formula & space group & case & theory & result \\
\hline
Hf2Ta4Rh5Ir2Sb7 & C2 & (100) surface & r2SCAN & surface formation energy 1.71 J/m² \\
monoclinic indium(III) arsenate (InAsO$_4$) & P2$_1$/c, monoclinic & - & r2SCAN+rVV10 & interband spacing to the next-higher band at the electron band edge 3.12 eV; minimum VB1–VB2 splitting over states near the VBM 0.00 eV; minimum eigenvalue of the hole effective-mass tensor 2.09 m₀; maximum eigenvalue of the hole effective-mass tensor 10.67 m₀; abs(E$_v$↑ − E$_v$↓) 0.00 eV; energy separation between the highest and second-highest valence bands at the VBM k-point 0.12 eV \\